DFT-r2SCAN predicts that RuSc₆N₄ (I4/mmm) has a volume of 13.4 Å³ per atom.
DFT-r2SCAN gives Suzuki-phase MgNa₆Br₈ a volume of 27.3 Å³ per atom.
DFT-PBEsol predicts that Zr7MnCo12CuSn7 (F-43m) has a volume of 15.7 Å³ per atom.
DFT-r2SCAN gives Pb2Bi2O7 (Cc) a volume of 15.8 Å³ per atom.